Calculated properties

1. SrH₂S₂ [P3̄m1, No. 164]: LDA hole mass (harmonic mean over directions) 0.809 m_e
2. BaBi2O6 [Fddd]: r²SCAN+rVV10 hole mass (harmonic mean over directions) 1.940 m_e
3. Ba₄As₂Se [Fd3̄m, No. 227]: HLE17 (remark: doubtful) hole mass (harmonic mean over directions) 2.432 m_e
4. Mg₄HgSeTe₄ [I4̄, No. 82]: PBEsol hole mass (harmonic mean over directions) 0.398 m_e, shear modulus (Hill average) 12.58 GPa, Young's modulus (Hill average) 34.11 GPa, elastic constant C11 52.95 GPa, elastic constant C12 30.61 GPa, elastic constant C13 34.31 GPa
5. Ba₂AgSbO₆ [I4/m, No. 87]: r²SCAN+D4 (remark: doubtful) hole mass (harmonic mean over directions) 2.024 m_e
6. K₂AuIBr₄ [C2/m, No. 12]: mBEEF (remark: doubtful) hole mass (harmonic mean over directions) 0.286 m_e
7. stibnite diantimony trisulfide: TPSS hole mass (harmonic mean over directions) 0.814 m_e
8. RbLiSnCl₆ [P312, No. 149]: HSE12 (remark: doubtful) hole mass (harmonic mean over directions) 6.571 m_e